{"formula": "the second intermediate in the aqueous cleavage of the Sc-O bond of Sc(OH)F(H2O)-OSc(OH)2(H2O) (a cluster model of Sc2O3) by H3PO4", "case": "3 further explicit waters, etchant at 1 mol/L, a path on which the metal first binds the new group; at this point: with the bond whole and a new group other than water on the metal", "xc": "B3LYP-D4/C-PCM", "Sc-O distance (bond to the leaving group) [Å]": 2.092}